First-principles data

BiGa2AlS6 (C2/c) by DFT-r2SCAN -> Vzz at the Bi nucleus -10.0 ×10²¹ V/m², electric field gradient asymmetry η at the bismuth nucleus 0.15, magnitude of e²qQ/h at the Bi site 102 MHz, highest-frequency Bi NQR line 17.0 MHz, Vzz at the Ga nucleus -9.11 ×10²¹ V/m², electric field gradient asymmetry η at the gallium nucleus 0.87
NaS₂Sc (R3̄m) by DFT-HSE06 -> calculated Eg^dir 3.68 eV, calculated E_gap with SO coupling 2.71 eV
La5BiAs4 (R-3m) by r2SCAN+rVV10 -> elastic stiffness constant C11 115 GPa, elastic stiffness constant C12 35.9 GPa, elastic stiffness constant C13 49.3 GPa, elastic stiffness constant C33 106 GPa, elastic stiffness constant C44 55.0 GPa, elastic stiffness constant C14 18.3 GPa
CoTaZr (Fmmm) by DFT-r2SCAN -> DOS at EF with SOC 0.77 per eV per atom, E_coh with spin-orbit coupling 6.06 eV atom⁻¹
Ca₂Ga₆Pd (P3̄m1) by DFT-r2SCAN -> Drude plasma energy ħΩ_p 5.21 eV, Fermi velocity vF (rms) 6.95 ×10⁵ m/s, electrical resistivity times electron MFP 13.3 ×10⁻¹⁶ Ω m², minimum plasma energy ħω_p 5.05 eV, largest principal plasma frequency 5.28 eV, ρ × λ (best axis) 12.9 ×10⁻¹⁶ Ω m²
AlB₂FeMn (Amm2) by DFT-r2SCAN -> elastic stiffness constant C11 357 GPa, elastic stiffness constant C12 77.3 GPa, elastic stiffness constant C13 101 GPa, elastic stiffness constant C22 406 GPa, elastic stiffness constant C23 134 GPa, elastic stiffness constant C33 362 GPa
K₂O₇Rb₂V₂ (C2/m) by DFT-r2SCAN -> mean atomic volume 18.1 Å^3/atom
BaLaMg₂Rh (P4/mmm) by DFT-r2SCAN -> average Ba Bader charge 0.86 e, average La Bader charge 0.89 e, average Mg Bader charge 0.91 e, average Rh Bader charge -3.57 e